crystal; space group; system; method; remark; isotropic hyperfine coupling constant of ¹⁷⁷Hf [MHz]; ¹⁷⁷Hf anisotropic hyperfine parameter b (A∥ = a + 2b) [MHz]
monoclinic HfO2; P21/c; W on Hf's site next to a vacancy of O, charge +1, spin 1/2, on the O site with 4 Hf at a mean 2.20 Å, about C1 symmetry, nucleus: Hf with 7 O at 2.03 to 2.25 Å, 3.34 Å from the atom with the most spin; r2SCAN on HSE06 geometries; "hardly checked against measurements for such a metal; the isotropic part lacks core polarization"; 11.1; 0.46